Q: What does r²SCAN give for Li6NCl3 (11-20) in P-3m1 (7.2 Å thick)?
A: The ionization potential is 3.52 eV.

Task: estimate the GGA-PBEsol result for an ultrathin sheet of SnPtO4.
Answer: ionization potential 7.29 eV

Q: What does GGA-PBEsol give for Ca5MgS6 (010) in C2/m (17.7 Å thick)?
A: The ionization potential is 4.36 eV.

Task: estimate the DFT-LDA result for an ultrathin sheet of HfSn2Se6.
Answer: ionization potential 6.44 eV

Q: What does r²SCAN give for GaAlTe3 (010) in Cc (6.3 Å thick)?
A: The ionization potential is 5.30 eV.

Q: What does HSE give for AgGa2AsSe2 (100) in I-4m2 (4.0 Å thick)?
A: The ionization potential is 4.88 eV.

Task: estimate the r²SCAN result for RbLiTeCl6 (11-20) in P312 (6.6 Å thick).
Answer: ionization potential 6.79 eV

Q: What does HSE06+D3 give for an ultrathin sheet of ZrTiI4 in Cm (1 monolayer)?
A: The ionization potential is 4.40 eV.